0.25 ML O(hcp)/Ru(0001)-(2×2), surface Ru atom (bonded to O and 9 Ru, and to N of the adsorbate; 1.0 Å below the adsorbate-free surface's top heavy atom) beside intact adsorbed NH2, coverage 0.99 per nm² by r2SCAN on r2SCAN+rVV10 geometries → Bader atomic charge q(Ru) in the electronic ground state 0.37 e, Bader atomic charge q(Ru) in the core-hole final state, hole charge counted 0.05 e